At the DFT-r2SCAN level, Ti9ScN9 in P-1, triclinic shows a magnetization M of 0.0 μ_B/atom. At the DFT-HSE06 level, ZnMgO2 in I4_1/amd, tetragonal shows a volume of 10 Å^3/atom. At the DFT-r2SCAN level, LiMnPt2 in I4/mmm shows a bulk modulus B of 146 GPa. According to DFT-r2SCAN, sulvanite-type Cu3VTe4 in P-43m has a heat of formation of -0.3 eV per atom. At the DFT-r2SCAN level, the Be5Cu15Mg13(0001) surface in P3m1, trigonal (slab: large) shows a r²SCAN adsorption energy of Cl of -1.98 eV, a r2SCAN-calculated adsorption energy E_ads for OH of -1.90 eV and an atomic chlorine adsorption energy minus OH adsorption energy from the r²SCAN meta-GGA of -0.09 eV. At the DFT-r2SCAN level, Li47TcO23N in Pm shows a volume of 8 Å^3/atom. At the DFT-HSE06 level, PdSrO3 in Pnma, orthorhombic shows a calculated direct band gap of 1.29 eV. At the DFT-r2SCAN level, a neutral vacant O site (Va_O) in indium(III) borate in R3, rhombohedral shows a net magnetic moment of the vacancy supercell relative to the pristine supercell of 0.00 Bohr magnetons.